Calculated properties

With r2SCAN+rVV10, we obtain for EtOH adsorbed on Si(100)-(2×1), with one NH2 and one H on each dimer, and every NH2 on the same side of the row (coverage 0.85 per nm², intact) a net Bader charge on the adsorbate of -0.05 e and a vacuum level shift on adsorption of -0.05 eV.

With rev-vdW-DF2, we obtain for Ru(0001) slab with adsorbed cyclo[C(C(CH)(CH3))CHCHC(CH2)CHCH] a net Bader charge on the adsorbate of -0.88 e, a work function change on adsorption (one adsorbate per 1.59 nm²) of -0.90 eV and a highest harmonic wavenumber of the adsorbate of 3085 cm-1.

With rev-vdW-DF2, we obtain for H2 adsorbed on Mo(110) with an H precoverage of 10.7 nm⁻² (1.12 nm² cell) (remark: it may split as it lands) a net Bader charge on the adsorbate of -0.12 e, a work function change on adsorption of -0.13 eV and a highest harmonic wavenumber of the adsorbate of 2801 cm-1.

Calculations on CH2CH(CH)O adsorbed on the Ir (111) facet with rev-vdW-DF2 yield a net Bader charge on the adsorbate of -0.50 e, a work function change on adsorption (one adsorbate per 1.03 nm²) of -0.62 eV and a highest harmonic wavenumber of the adsorbate of 2989 cm-1.

With rev-vdW-DF2, we obtain for Ir(PF3)2(ads) on IrAl(110) with Al/Ir termination a net Bader charge on the adsorbate of -0.96 e, a work function change on adsorption (one adsorbate per 1.02 nm²) of 0.36 eV and a highest harmonic wavenumber of the adsorbate of 857 cm-1.

With r2SCAN+rVV10, we obtain for HfCl4 adsorbed on bare NiSi(010), in the setting Pnma, whose b is the shortest axis (coverage 0.89 per nm², intact) (remark: the thin slab distorts; the surface is metastable, as it has a lower form) a net Bader charge on the adsorbate of -0.45 e and a work function change on adsorption of 0.09 eV.

With rev-vdW-DF2, we obtain for surface-bound SiH2SiH2 on silicon-terminated NiSi2(111) a net Bader charge on the adsorbate of 0.16 e, a work function change on adsorption (one adsorbate per 1.15 nm²) of -0.03 eV and a highest harmonic wavenumber of the adsorbate of 2122 cm-1.

With rev-vdW-DF2, we obtain for SiHN(C(CH3)(NCH3))(CH3) adsorbed on the Rh(111) surface (remark: some starts fell apart, so it may be short-lived) a net Bader charge on the adsorbate of 0.69 e, a work function change on adsorption (one adsorbate per 1.01 nm²) of -1.64 eV and a highest harmonic wavenumber of the adsorbate of 3086 cm-1.

Calculations on SiH2OC(CH3)(CHC(CH3)(O)) adsorbate on the Si-terminated (111) surface of CoSi2 with rev-vdW-DF2 yield a net Bader charge on the adsorbate of -1.51 e, a work function change on adsorption (one adsorbate per 1.12 nm²) of -0.60 eV and a highest harmonic wavenumber of the adsorbate of 3034 cm-1.

Calculations on EtOH adsorbed on bare anatase TiO2(101) (coverage 0.86 per nm², intact) with r2SCAN+rVV10 yield a net Bader charge on the adsorbate of 0.06 e and a vacuum level shift on adsorption of -0.64 eV.

With r2SCAN+rVV10, we obtain for SiH3(NMe2) adsorbed on bare amorphous InGaZnO4 (coverage 0.86 per nm², intact) (remark: one small patch, and a learned potential made the glass; at best metastable, as a reacted form is lower in r2SCAN+rVV10) a net Bader charge on the adsorbate of 0.28 e and a vacuum level shift on adsorption of -0.63 eV.

Calculations on hexafluoroacetylacetone (enol) adsorbed on bare RuAl(110) (coverage 1.00 per nm², intact) with r2SCAN+rVV10 yield a net Bader charge on the adsorbate of -1.40 e and a work function change on adsorption of 0.03 eV.

With rev-vdW-DF2, we obtain for Al(CH3)F adsorbed on Al/Co-terminated CoAl(110) a net Bader charge on the adsorbate of 0.25 e, a work function change on adsorption (one adsorbate per 0.91 nm²) of -0.03 eV and a highest harmonic wavenumber of the adsorbate of 3014 cm-1.

Calculations on Si2Cl6 adsorbed on AlN(0001), with NH2 on three in four of the top Al atoms and NH3 on the rest (coverage 1.00 per nm², intact) with r2SCAN+rVV10 (remark: the slab has an unscreened polarization field; at best metastable, as a reacted form is lower in r2SCAN+rVV10) yield a net Bader charge on the adsorbate of -0.01 e and a vacuum level shift on adsorption of -0.03 eV.

Calculations on phenol adsorbed on amorphous Al2O3 with 7.2 OH per nm² (coverage 0.90 per nm², intact) with r2SCAN+rVV10 (remark: one small patch, and a learned potential made the glass; the surface is metastable, as it has a lower form) yield a net Bader charge on the adsorbate of -0.01 e and a vacuum level shift on adsorption of -0.28 eV.

With rev-vdW-DF2, we obtain for Al(CH3CH(CH2)CH3)2 adsorbed on Al/Sc-terminated Al3Sc(111) a net Bader charge on the adsorbate of -0.05 e, a work function change on adsorption (one adsorbate per 1.16 nm²) of -0.31 eV and a highest harmonic wavenumber of the adsorbate of 2998 cm-1.